First-principles data

| Compound | Symmetry | Case | Theory | Atomic volume [A^3/atom] |
|---|---|---|---|---|
| Cd2ZnSe3 | I-4m2 | at 3 GPa | vdW-DF3-opt1 | 24.8 |
| tetragonal Nb4N3 | - | - | AM05 | 11.6 |